DFT results

When the He interstitial (He_i) in La3Pd4H12 (Im-3m) is calculated with DFT (r2SCAN), the He–host binding energy for a single guest atom is -0.16 eV, the relaxation volume Ω_rel of an interstitial helium atom is 1.0 Å³ and the change in total magnetization of the cell upon insertion of one He atom is 0.00 μ_B.